First-principles data

Compound & Symmetry & System & Theory & Result \\
\hline
Cd₂ZnTe₃ & P3m1, trigonal & (11-20) face, 6.8 Å film & GGA-PBE & average distance from each atom to its closest neighbor 2.733 Å; slab thickness between the outermost nuclei 5.104 Å; smallest interatomic separation 2.620 Å \\
TiGa₃ & - & (100)-cut slab, about 8 Å thick, with Al for the outermost Ga & GGA-PBEsol & average distance from each atom to its closest neighbor 2.661 Å; thickness d from the bottommost to the topmost atom 5.806 Å; distance from a substituted site to the nearest host atom in the film 2.677 Å \\